Simulation summary

formula, space group, theory, result
Li2BiCo3O8, "R-3m, rhombohedral", r²SCAN+U, shear modulus μ 79 GPa; modulus of elasticity 198 GPa
Hf4RuPd, "P4/mmm, tetragonal", GGA-PBE, E_form -0.5 eV atom⁻¹
cubic perovskite PbGeO3, -, r²SCAN, shear modulus μ 120 GPa; modulus of elasticity 298 GPa
TaBr2F2, "Cmmm, orthorhombic", r²SCAN+rVV10, net spin moment 0.0 Bohr magnetons per atom